Computed values

- BAsO3 (space group P2_1, no. 4): r2SCAN high-frequency relative permittivity 2.79, lowest optical phonon frequency at Γ 79 cm⁻¹, highest Γ-point phonon frequency including LO–TO splitting 1493 cm⁻¹
- Si(OH)F3 (space group C222_1, no. 20), gap: G0W0: the Bethe-Salpeter equation (on r2SCAN's bands, from G0W0's gap) theoretical optical gap (first bright exciton, based on the G₀W₀ band gap) 10.31 eV
- AcTe3S (space group P21/m): r2SCAN+rVV10 energy relative to the most stable decomposition products 35 meV per atom, density of states at the Fermi energy 0.21 per eV per atom
- Zr4N3H (space group Pm-3m, no. 221): r2SCAN net magnetization 0.00 μB per atom